crystal  space group  functional  intrinsic resistivity at 300 K [uOhm cm]
Zr2PdH2  I4/mmm  PBEsol  34.1